* orthorhombic B$_5$N$_2$P$_3$ in No. 44, ε$_{biax}$ = +3% in the (010) plane, all other strains zero: PBE energy relative to the unstrained cell 25.25 meV/atom, mean in-plane stress, positive in tension 14.14 GPa
* tetragonal BaTiO3 in P4mm, -0.5% uniaxial strain along [001]: PET-OMAD-S (machine-learned potential) energy relative to the unstrained cell 0.087 meV/atom, uniaxial stress, positive in tension -0.467 GPa
* rhombohedral Ti$_5$C$_2$N$_3$ in No. 166, (0001) biaxial strain, ε = -3%: GFN1-xTB (tight binding) energy relative to the unstrained cell 23.87 meV/atom, mean in-plane stress, positive in tension -14.62 GPa
* tetragonal PdRuGe in No. 129, ε$_{biax}$ = +3% in the (001) plane, all other strains zero: PET-OMat-S (machine-learned potential) energy relative to the unstrained cell 25.03 meV/atom, mean in-plane stress, positive in tension 7.888 GPa
* hexagonal NiIrCo$_2$As$_2$ in No. 189, ε$_{biax}$ = +2% in the (0001) plane, all other strains zero: MACE-MPA-0 (machine-learned potential) energy relative to the unstrained cell 14.57 meV/atom, mean in-plane stress, positive in tension 8.253 GPa
* Ti8CN3 in C222, +3% biaxial strain in the (001) plane, other dimensions held: PET-MAD-S 1.6 (machine-learned potential) energy relative to the unstrained cell 27.58 meV/atom, mean in-plane stress, positive in tension 10.94 GPa
* tetragonal ordered Hf$_{0.5}$Ti$_{0.5}$O$_2$ in No. 119, (110) biaxial strain, ε = +1%: LDA energy relative to the unstrained cell 1.409 meV/atom, mean in-plane stress, positive in tension 2.006 GPa
* rhombohedral ordered Hf$_{0.5}$Zr$_{0.5}$C in No. 166, ε$_{biax}$ = -3.6% in the (0001) plane, all other strains zero: SevenNet-0 (machine-learned potential) energy relative to the unstrained cell 65.26 meV/atom, mean in-plane stress, positive in tension -24.29 GPa
* orthorhombic ZnCd$_2$STe$_2$ in No. 44, (001) biaxial strain, ε = -1%: LDA energy relative to the unstrained cell 1.065 meV/atom, mean in-plane stress, positive in tension -0.573 GPa
* tetragonal ordered ZnSe$_{0.8}$Te$_{0.2}$ in No. 119, applied [110]–[001] shear of +4.5%: PET-OMAD-S (machine-learned potential) energy relative to the unstrained cell 5.470 meV/atom, shear stress 1.652 GPa
* hexagonal MoSeTe in No. 186, (0001) biaxial strain, ε = +0.5%: rev-vdW-DF2 energy relative to the unstrained cell 0.541 meV/atom, mean in-plane stress, positive in tension 0.855 GPa
* Pb5Sn2S5Se2 in R3m, +3% biaxial strain in the (10-10) plane, other dimensions held: PET-OMAD-S (machine-learned potential) energy relative to the unstrained cell 15.57 meV/atom, mean in-plane stress, positive in tension 2.751 GPa
* orthorhombic ordered PbS$_{0.125}$Se$_{0.875}$ in No. 38, +2% [100] uniaxial strain: GFN1-xTB (tight binding) energy relative to the unstrained cell 8.560 meV/atom, uniaxial stress, positive in tension 5.099 GPa
* C54 TiSi2 in Fddd, +1.5% biaxial strain in the (001) plane, other dimensions held: SevenNet-l3i5 (machine-learned potential) energy relative to the unstrained cell 6.371 meV/atom, mean in-plane stress, positive in tension 4.615 GPa
* monoclinic AlGaSc$_2$O$_6$ in No. 8, -2% [010] uniaxial strain: r2SCAN+D3(BJ)-ATM energy relative to the unstrained cell 4.277 meV/atom, uniaxial stress, positive in tension -6.369 GPa
* pyrochlore Y2Hf2O7 in Fd-3m, +2% uniaxial strain along [001], other dimensions held: SevenNet-0 (machine-learned potential) energy relative to the unstrained cell 4.951 meV/atom, uniaxial stress, positive in tension 5.946 GPa
* Bi4SeTe5, sheet, +2.4% uniaxial strain in its plane, at right angles to a shortest lattice vector: PET-OMAD-S+D3(BJ) (machine-learned potential) energy relative to the unstrained cell 2.438 meV/atom, uniaxial stress, positive in tension 1.038 N/m
* monoclinic AlPO$_4$ in No. 4, (010) biaxial strain, ε = +1.5%: LDA energy relative to the unstrained cell 1.021 meV/atom, mean in-plane stress, positive in tension 0.732 GPa
* orthorhombic Al$_4$Ni$_3$Pt in No. 65, applied [001]–[010] shear of +4.5%: MACE-MPA-0 (machine-learned potential) energy relative to the unstrained cell 8.173 meV/atom, shear stress 4.580 GPa
* monoclinic ordered ZrSe$_{1.5}$S$_{0.5}$ in No. 8, (100) biaxial strain, ε = +0.5%: LDA energy relative to the unstrained cell 0.551 meV/atom, mean in-plane stress, positive in tension 0.753 GPa
* FeCoNi in Imm2, +2% biaxial strain in the (001) plane: MEAM (force field) energy relative to the unstrained cell 8.580 meV/atom, mean in-plane stress, positive in tension 5.957 GPa
* LaYAl2O6 in I-42m, -4.5% uniaxial strain along [001], other dimensions held: r²SCAN energy relative to the unstrained cell 29.28 meV/atom, uniaxial stress, positive in tension -21.04 GPa
* orthorhombic HfO$_2$ in No. 29, (001) biaxial strain, ε = +3%: CHGNet 0.3.0 (machine-learned potential) (remark: doubtful) energy relative to the unstrained cell 12.73 meV/atom, mean in-plane stress, positive in tension 0.524 GPa
* TaWMo2P4 in Pmm2, under biaxial strain of -1.6% in the (001) plane: PET-OMat-S (machine-learned potential) energy relative to the unstrained cell 10.91 meV/atom, mean in-plane stress, positive in tension -7.508 GPa
* trigonal MoWS$_2$Se$_2$ in No. 156, -1% [11$\bar{2}$0] uniaxial strain: PBE+D3(BJ) energy relative to the unstrained cell 1.256 meV/atom, uniaxial stress, positive in tension -2.120 GPa
* monoclinic Pb$_2$CdMgO$_4$ in No. 6, applied [001]–[010] shear of +5.4%: MACE-MPA-0+D3(BJ) (machine-learned potential) energy relative to the unstrained cell 0.753 meV/atom, shear stress 0.258 GPa
* rhombohedral PdPtRb$_4$F$_{12}$ in No. 166, ε$_{biax}$ = -2.4% in the (0001) plane, all other strains zero: PET-OMat-S (machine-learned potential) energy relative to the unstrained cell 2.624 meV/atom, mean in-plane stress, positive in tension -0.989 GPa
* CoNiCu in Imm2, +3% biaxial strain in the (100) plane, other dimensions held: EAM (force field) energy relative to the unstrained cell 20.45 meV/atom, mean in-plane stress, positive in tension 8.580 GPa
* monoclinic ordered Cd$_{0.5}$Zn$_{0.5}$O in No. 8, +1% [010] uniaxial strain: PBE energy relative to the unstrained cell 0.327 meV/atom, uniaxial stress, positive in tension 0.779 GPa
* monoclinic Sn$_3$GeSi$_2$N$_8$ in No. 6, (001) biaxial strain, ε = +1.2%: PBEsol energy relative to the unstrained cell 2.790 meV/atom, mean in-plane stress, positive in tension 2.900 GPa
* rhombohedral ordered Sn$_{0.75}$Si$_{0.25}$O$_2$ in No. 148, (0001) biaxial strain, ε = -1%: rigid-ion Morse (force field) energy relative to the unstrained cell 3.774 meV/atom, mean in-plane stress, positive in tension -5.995 GPa
* trigonal LuLaO$_3$ in No. 156, (0001) biaxial strain, ε = +2%: PBEsol energy relative to the unstrained cell 8.915 meV/atom, mean in-plane stress, positive in tension 5.028 GPa